{"compound": "chalcopyrite LiInTe2", "space_group": "I-42d", "system": "+1.6% biaxial strain in the (110) plane", "method": "r²SCAN", "lattice constant a [Å]": 6.504, "lattice constant c [Å]": 12.88, "density [g/cm³]": 4.598, "mean distance to the nearest neighbour [Å]": 2.791, "shortest distance from In to its first shell of neighbours [Å]": 2.816, "longest distance from In to its first shell of neighbours [Å]": 2.823, "measured": "unstrained LiInTe2 (tetragonal, I-42d): a = 6.419, c = 12.486 Å, density 4.87 g/cm³"}
{"compound": "InGa2AlAs4", "space_group": "Pmm2", "system": "+1.6% isotropic strain within the (001) plane", "method": "HSE06", "lattice constant a [Å]": 4.151, "lattice constant b [Å]": 4.154, "lattice constant c [Å]": 11.44, "density [g/cm³]": 4.892, "mean distance to the nearest neighbour [Å]": 2.503, "shortest distance from As to its first shell of neighbours [Å]": 2.478}
{"compound": "KTiF2Cl2", "space_group": "P4/mmm", "method": "r²SCAN", "lattice constant a [Å]": 3.911, "lattice constant c [Å]": 8.257, "density [g/cm³]": 2.575, "mean distance to the nearest neighbour [Å]": 2.331, "mean distance from Cl to its nearest neighbour [Å]": 2.438}
{"compound": "Ti2HgBr4", "space_group": "C2/m", "method": "r²SCAN", "lattice constant a [Å]": 19.46, "lattice constant b [Å]": 3.423, "lattice constant c [Å]": 6.200, "density [g/cm³]": 4.956, "mean distance to the nearest neighbour [Å]": 2.714, "β of the conventional cell [°]": 91.70}
{"compound": "WMoSn", "space_group": "I4/mmm", "system": "-1% biaxial strain in the (001) plane", "method": "r²SCAN", "lattice constant a [Å]": 3.164, "lattice constant c [Å]": 22.11, "density [g/cm³]": 11.95, "mean distance to the nearest neighbour [Å]": 2.729, "shortest distance from W to its first shell of neighbours [Å]": 2.666, "longest distance from W to its first shell of neighbours [Å]": 3.275}
{"compound": "K2LiAlH6", "space_group": "Fm-3m", "method": "r²SCAN", "lattice constant a [Å]": 7.775, "density [g/cm³]": 1.670, "mean distance to the nearest neighbour [Å]": 2.004, "shortest distance from Li to its first shell of neighbours [Å]": 2.113, "longest distance from Li to its first shell of neighbours [Å]": 2.113, "measured": "K2LiAlH6 (R-3m): density 1.571 g/cm³"}
{"compound": "MgAg2TiS4", "space_group": "I-4", "method": "r²SCAN", "lattice constant a [Å]": 5.747, "lattice constant c [Å]": 11.00, "density [g/cm³]": 3.805, "mean distance to the nearest neighbour [Å]": 2.368}
{"compound": "CsH2N", "space_group": "P1", "method": "r²SCAN", "lattice constant a [Å]": 4.209, "lattice constant b [Å]": 4.520, "lattice constant c [Å]": 4.551, "density [g/cm³]": 3.227, "mean distance to the nearest neighbour [Å]": 1.518, "measured": "CsH2N (tetragonal, P4/nmm): density 3.7 g/cm³ (298 K)"}
{"compound": "ordered Si0.5Ge0.5", "space_group": "P21", "method": "r²SCAN", "lattice constant a [Å]": 5.806, "lattice constant b [Å]": 6.933, "lattice constant c [Å]": 5.821, "density [g/cm³]": 4.283, "mean distance to the nearest neighbour [Å]": 2.413, "β of the conventional cell [°]": 90.08}
{"compound": "SiC", "space_group": "Imm2", "system": "-1.6% isotropic strain within the (100) plane", "method": "r²SCAN", "lattice constant a [Å]": 3.106, "lattice constant b [Å]": 9.238, "lattice constant c [Å]": 4.428, "density [g/cm³]": 3.144, "mean distance to the nearest neighbour [Å]": 1.746, "shortest distance from Si to its first shell of neighbours [Å]": 1.890, "measured": "unstrained SiC (4-layer polytype, P63mc): density 3.2 g/cm³ (ceramic, sintered, mixed 4H/6H, powder with 1.69 wt% O)"}
{"compound": "CdSiPAs", "space_group": "I212121", "method": "r²SCAN", "lattice constant a [Å]": 5.763, "lattice constant b [Å]": 5.843, "lattice constant c [Å]": 10.71, "density [g/cm³]": 4.537, "mean distance to the nearest neighbour [Å]": 2.368}
{"compound": "ordered Ga0.4Al0.6N", "space_group": "R3m", "method": "r²SCAN", "lattice constant a [Å]": 3.128, "lattice constant c [Å]": 38.31, "density [g/cm³]": 4.458, "mean distance to the nearest neighbour [Å]": 1.899, "shortest distance from Al to its first shell of neighbours [Å]": 1.882, "longest distance from Al to its first shell of neighbours [Å]": 1.907}